Compound; Space group; Functional; Remark; Energy of mixing from BaMo3Se3 and BaW3Se3 in the P63/m structure [meV/atom]
BaMoW2Se3; P2_1/m; TPSS; doubtful: it includes the strain energy of another functional's geometry; -0.025